Simulation summary

amorphous SiO2 with 4.1 OH per nm², band of the symmetric C-H stretch of CH3 bonded to Si (2 modes per cell) at the reacting site after the step O-H* + O-SiMe2(NMe2)* → (O)2SiMe2* + HNMe2 (earlier: SiMe2(NMe2)2 binds at O-H and loses NMe2 as HNMe2), 1.5 nm² cell / DFT (PBEsol) (remark: not checked against measurements; one small patch, and a learned potential made the glass; the product may have lower forms; rough, from few k-points) / IR intensity per cell summed over both in-plane directions: 3.9 km/mol